Calculated properties

YSc4InN6 (Cm), -4.5% strain along the [010] axis, no transverse cell relaxation / LDA / mean electron effective mass: 0.24 m_e